AlLiTe2 (110) (I-42d), 15.7 Å thick
functional: TASK
ionization potential (IP): 6.1 eV

InPd2Ti (11-20) (P63/mmc), 8.7 Å thick
functional: BEEF-vdW
electron work function: 4.3 eV

BaMgO8Se2 (R-3)
functional: hybrid DFT (HSE06)
theoretical bandgap energy: 6.0 eV

BaO8S2V (R-3), W_{V} defect, site fraction 1/4
functional: r2SCAN+rVV10
ΔE_sub: 6.6 eV

BiMg2O6Y (R3), W_{Bi} defect, site fraction 1/4
functional: DFT-PBEsol
ΔE_sub: -4.7 eV

AlCaCu (100) (Pnma), 7.0 Å thick
functional: r2SCAN+D3(BJ)-ATM
remark: doubtful
near-Fermi-level density of states (DOS, window half-width ≈ 0.2 eV): 0.415 states/eV per atom

beta-MoNi4
functional: HISS+SOC
near-Fermi-level density of states (DOS, window half-width ≈ 0.2 eV): 0.555 states/eV per atom

MgAg2GeSe4 (I-4), Na substituting for Ag (site 2 of 2), 1 in 8
functional: hybrid DFT (HSE06)
theoretical maximum gap around the Fermi energy: 1.732 eV
theoretical gap between the highest occupied and lowest unoccupied levels: 1.732 eV